crystal & space group & functional & result \\
\hline
Co7 Ge6 Ti4 & Im-3m & PBE & V/N 13.2 Å³/atom \\
Mo2 Nb1 S8 W1 & Pmm2 & rev-vdW-DF2 & longest Nb–neighbour distance in the first coordination sphere 2.456 Å \\